Task: estimate the LDA + Landauer transport result for the (30-31)[1-210] symmetric tilt GB in hcp Ti (remark: the same calculation in r2SCAN missed its lab check; its magnetic state is unsure).
Answer: specific resistance, ↑ spin channel only 4.82 fΩ m² and AR_↓ 4.82 fΩ m²